HISS predicts that an O vacancy near the interface of amorphous Al2O3 on amorphous In3GaZn2O8 (6.8 Å into the amorphous In3GaZn2O8 from interface 1, at a site bonded to 1 Ga + 1 In + 2 Zn) (remark: one site in one model; the glass itself may hold the carrier; includes a wider rearrangement of the stack; not converged with the cell's size; an unsure charge correction; a lower structure may be missing; the same calculation in HSE06 missed its lab check) has a thermodynamic transition level ε(+2/0) relative to the valence band maximum of amorphous In₃GaZn₂O₈ of 2.87 eV.